Calculated properties

r2SCAN run on tetragonal La₂Mn₃CuGe₄ (P4̄m2, #115) finished: single-crystal elastic constant C11 = 166 GPa, single-crystal elastic constant C12 = 37.7 GPa, single-crystal elastic constant C13 = 55.0 GPa, single-crystal elastic constant C33 = 129 GPa, single-crystal elastic constant C44 = 61.7 GPa, single-crystal elastic constant C66 = 53.3 GPa